DFT results

According to DFT-r2SCAN, FeHf2Mn3 in R-3m (+2% strain along [0001], no Poisson relaxation) has a calculated band gap of 0.0 eV.
According to DFT-r2SCAN, ScAu2Ga4 in R-3m has a formation energy of -0.4 eV per atom.
According to DFT-PBEsol, BaMnOSb2Ti in Pmmm has a formation energy of -1.1 eV per atom.
At the rSCAN level, AlBN2 in P-4m2 (+2% (001) biaxial strain) shows a volume of 8 Å³ per atom.
At the B3LYP level, Cs2Al2As2S in C2/m (at 4 GPa) shows a calculated smallest direct gap of 3.005 eV.
At the DFT-PBEsol level, SrGe2Te3 in P-3m1 shows an elastic Debye temperature of 250.6 K.
At the r2SCAN+D3(BJ) level, alpha-O3SiSr (+3.6% (001) biaxial strain) shows a calculated smallest direct gap of 5.134 eV.
According to DFT (LDA), BeCdP4Si2 in I-4 (remark: doubtful: it includes the strain energy of another functional's geometry) has a formation energy of -0.3 eV per atom.